Simulation summary

Within Meep, on r2SCAN, orthorhombic N4TiY3 (Cmmm) is found to have a wire-grid extinction ratio at 365 nm of 15.1 dB and a wire-grid transmittance at 365 nm of 71 %.

monoclinic Ca2NaO6Os (P21/c) was studied in Meep, on r2SCAN, where its wire-grid extinction ratio at 365 nm equals 16.8 dB and its wire-grid transmittance at 365 nm equals 63 %.

Within Meep, on r2SCAN, tetragonal CaPd4Si2 (P42/mnm) is found to have a wire-grid extinction ratio at 365 nm of 18.7 dB and a wire-grid transmittance at 365 nm of 63 %.

antiperovskite CEr3Tl (Pm-3m) (gap: HSE06, wavelength: 365, period: 100, width: 30, height: 150) was studied in Meep, on PBEsol, where its wire-grid extinction ratio at 365 nm equals 30.1 dB and its wire-grid transmittance at 365 nm equals 66 %.